* B2 LiAu: DFT (PBE) density of states within about 0.2 eV of the Fermi level 0.236 states/eV per atom, mean Fermi velocity 9.141 10⁵ m/s, energy relative to the P2/m structure -68.09 meV/atom
* hexagonal ScRuGe [P-62m, No. 189]: r2SCAN meta-GGA volume 16 Å³/atom
* rhombohedral ScAuF<sub>4</sub> [R-3m, No. 166]: PET-MAD-S 1.6+D3(BJ) (machine-learned potential) formation energy -2.9 eV/atom
* K2ZnO2 [Immm]: AM05 formation energy -1.2 eV/atom
* rhombohedral In<sub>2</sub>TeSe [R3m, No. 160]: PBE+D3(BJ) lowest optical phonon at the zone centre (negative if imaginary) 35.28 cm⁻¹
* orthorhombic GaAl<sub>2</sub>BAs<sub>4</sub> [Pmm2, No. 25]: DFT (PBEsol) (remark: doubtful) mean electronic relative permittivity 11.87, long-wavelength refractive index (mean over directions) 3.446
* hexagonal Ti<sub>3</sub>Pd<sub>3</sub>GeSi<sub>2</sub> [P-62m, No. 189]: DFT (PBE) density of states within about 0.2 eV of the Fermi level 0.544 states/eV per atom
* cubic AuInCr<sub>4</sub>S<sub>8</sub> [F-43m, No. 216], FM state: DFT (PBEsol) lattice constant a 10.08 Å, density 5.033 g/cm³, mean distance to the nearest neighbour 2.381 Å
* SnGe9 [R3m]: DFT (PBEsol) volume 24 Å³/atom
* PbRuO3 [Pm-3m]: DFT (PBE) density of states within about 0.2 eV of the Fermi level 0.505 states/eV per atom, spin polarisation near the Fermi level -9.53 %, largest spin moment on one atom 0.887 μB
* orthorhombic Hf<sub>2</sub>VTiO<sub>8</sub> [Pmm2, No. 25]: DFT (PBE) largest spin moment on one atom 1.168 μB
* orthorhombic Ni<sub>2</sub>SiGe [Pmc2<sub>1</sub>, No. 26]: r2SCAN meta-GGA density of states within about 0.2 eV of the Fermi level 0.262 states/eV per atom